{"compound": "Mg3Pd2In", "space_group": "P4/mmm", "system": "(110) surface, 4.4 Å film", "method": "DFT-r2SCAN", "E_surf [J m-2]": 1.03}
{"compound": "NbCuSn", "space_group": "Pnma", "system": "(010) slab, thickness t = 7.8 Å", "method": "DFT-HSE06", "remark": "doubtful: it includes the strain energy of another functional's geometry", "E_surf [J m-2]": 1.72}